Computed values

second transition state in the aqueous cleavage of the Si-H bond of SiH2(GeH3)-H (a cluster model of SiGe) by NH2O⁻, 3 further explicit waters, etchant at 1 mol/L, associative path; at this point: Si-H breaks and H transfer; ωB97M-V/SMD//B3LYP-D4; Si-H Wiberg bond order (bond to the leaving group) 0.19; intrinsic atomic orbital charge on the central Si 0.79 e; intrinsic atomic orbital charge on the leaving H -0.27 e